Calculated properties

(100) Hg$_{4}$ZnS$_{5}$ surface in I$\bar{4}$m2, slab thickness = 8.1 Å / DFT (r2SCAN) / computed minimum vertical band gap 1.134 eV